Calculated properties

formula	symmetry	system	method	remark	result	experimental value
trigonal AlCuPdY$_{3}$Mg$_{3}$	#143	neutral Mg self-interstitial (Mg$_\text{i}$), supercell of 27 atoms	HSE06 hybrid DFT	-	density of electronic states g(E) within roughly 0.4 eV on either side of the Fermi level 0.530 states/eV per atom	-
IrPtCuAl	F-43m	neutral Ir vacancy, 32-atom cell, from the pure elements	BEEF-vdW	-	E$_{form}$ 0.66 eV	-
Rh5CoAl4	P4/mmm	(110) surface, 8.3 Å film	r2SCAN meta-GGA	-	density of electronic states g(E) within roughly 0.2 eV on either side of the Fermi level 0.532 states/eV per atom; DOS spin polarization near E$_{F}$ -18.19 %; largest on-site spin moment 2.306 μB	-
tetragonal KBrF$_{4}$	#140	Ba-on-K substitution (Ba$_\text{K}$), 1 of 4 replaced	DFT (PBEsol)	-	total magnetic moment per cell 1 μB; largest on-site spin moment 0.177 μB	-
TaNb2VC2	P3m1	(11-20) surface, 6.1 Å film	HISS+SOC	doubtful: it includes the strain energy of another functional's geometry	surface energy γ 3.63 J m-2	-
tetragonal PtFe$_{2}$Mn	#139	(100) slab, 7.2 Å slab	HSE12s	not the ground state	computed energy gap 0.00 eV	-
Sn2Ge3SeTe4	Cm	neutral Ge-on-Te antisite (site 4 of 4), 30-atom cell	DFT-LDA	-	computed width of the largest electronic gap close to E$_{F}$ 0.419 eV; computed gap between the highest occupied and lowest unoccupied levels 0.000 eV	-
orthorhombic Sn$_{2}$In$_{3}$Au$_{3}$	#25	(110) slab, 9.5 Å slab	r2SCAN meta-GGA	-	computed energy gap 0.00 eV	-
orthorhombic Ni$_{5}$Ge	#65	(010) slab, 10.4 Å slab	HSE06 hybrid DFT	doubtful: the run may have ended in a false, metastable or unconverged electronic or spin state	magnetization M 0.63 μB per atom	-
Ni8N	Fm-3m	-	PBEsol+DMFT	-	maximum long-time d-shell magnetic moment in the paramagnetic phase 0.577 μB; instantaneous d-shell moment (maximum over sites) 1.061 μB; effective mass enhancement 2.434	-
cubic HfScBa$_{2}$O$_{6}$	#225	neutral Sc-on-Ba antisite defect (Sc$_\text{Ba}$), 30-site supercell, all Δμ = 0 relative to the elemental phases	r2SCAN meta-GGA	-	E$_{form}$ -1.78 eV	-
tetragonal Sc$_{6}$C$_{2}$Bi$_{3}$	#139	(101) slab, 13.0 Å slab	DFT (PBEsol)	-	density of electronic states g(E) within roughly 0.2 eV on either side of the Fermi level 0.500 states/eV per atom	-
AuY$_{2}$Mg	-	slab model of the (110) surface, ~8 Å thick, outermost Au replaced by Hg	HSE06 hybrid DFT	-	density of electronic states g(E) within roughly 0.2 eV on either side of the Fermi level 0.826 states/eV per atom	-
W2STe3	Pm	Sb substituting for W (site 2 of 4), 25% Sb	DFT-LDA	-	density of electronic states g(E) within roughly 0.4 eV on either side of the Fermi level 0.440 states/eV per atom	-
CaPtZnAl2	I4mm	-	DFT (PBEsol)	without LO-TO splitting	highest phonon wavenumber at q = 0 (without LO–TO splitting) 321 cm⁻¹	-
monoclinic BiPd$_{2}$Ca$_{2}$	#15	(100) slab, 14.6 Å slab	HSE06 hybrid DFT	doubtful: this k-mesh is coarse for a metal	WF 2.76 eV	-
tetragonal VTa$_{2}$O$_{6}$	#136	Te-on-Ta substitution (Te$_\text{Ta}$), 1 of 8 replaced	r2SCAN meta-GGA	not the ground state	total magnetic moment per cell 11 μB; largest on-site spin moment 2.132 μB	-
orthorhombic AlInAs$_{2}$	#38	neutral As-site vacancy (V$_\text{As}$) (next to 3 Al, 1 As and 1 In), supercell of 48 atoms	r2SCAN meta-GGA	-	density of electronic states g(E) within roughly 0.4 eV on either side of the Fermi level 0.283 states/eV per atom	-
columbite-type SnO$_{2}$	-	(110) slab, 7.3 Å slab	BEEF-vdW	-	ionization potential 7.58 eV	SnO2 (P42/mnm): ionisation energy 8.6 eV
Y2ZnAl	Amm2	-	DFT-LDA	-	density of electronic states g(E) within roughly 0.4 eV on either side of the Fermi level 1.049 states/eV per atom	-
Ta2Ru3Si2	R3m	-	DD-RSH-CAM	-	computed width of the largest electronic gap close to E$_{F}$ 0.648 eV; computed gap between the highest occupied and lowest unoccupied levels 0.648 eV	-
triclinic MoNb$_{2}$TaS$_{8}$	#1	Sb-on-Nb substitution (Sb$_\text{Nb}$) (site 2 of 2), 1 of 4 replaced	MS-PBEl	doubtful: it includes the strain energy of another functional's geometry	substitution energy 4.84 eV	-
cubic GaRhSb	#216	-	r2SCAN meta-GGA	-	a 6.126 Å	-
cubic CrW$_{3}$	#225	(110) slab, 8.7 Å slab	r2SCAN+rVV10	doubtful: it includes the strain energy of another functional's geometry	surface energy γ 3.83 J m-2	-
Na2Al2SSe3	C2	neutral O interstitial, 48-atom cell, from the pure elements	HSE06 hybrid DFT	doubtful: it includes the strain energy of another functional's geometry	E$_{form}$ -1.18 eV	-
PdTi	-	slab model of the (010) surface, film thickness ~11 Å, plane indexed on the ordered lattice, Au replacing the outermost Pd atoms	r2SCAN meta-GGA	-	computed energy gap 0.00 eV	-
LaY2Ni4Zn2	C2/m	-	r2SCAN meta-GGA	-	density of electronic states g(E) within roughly 0.4 eV on either side of the Fermi level 0.658 states/eV per atom	-
tetragonal Ni$_{3}$RuTi$_{4}$	#123	Mo-on-Ru substitution (Mo$_\text{Ru}$), 1 of 4 replaced	SOGGA	-	density of electronic states g(E) within roughly 0.4 eV on either side of the Fermi level 1.180 states/eV per atom	-
tetragonal Zn$_{5}$Cu$_{4}$Rh	#123	(101) slab, 11.6 Å slab	vdW-DF-cx	doubtful	density of electronic states g(E) within roughly 0.2 eV on either side of the Fermi level 0.313 states/eV per atom	-
Cd2GeAs4	Pnma	Hg substituting for Cd, 1 in 8	r2SCAN+SOC	-	substitution energy 0.52 eV	-
hexagonal Cu$_{3}$Pd$_{3}$Cr	#176	(0001) slab, 8.8 Å slab	r2SCAN meta-GGA	not the ground state	surface energy γ 1.46 J m-2	-
monoclinic Ga$_{3}$InN$_{3}$As	#8	(010) slab, 3.5 Å slab	optB88-vdW	-	electron affinity (EA) 3.66 eV	-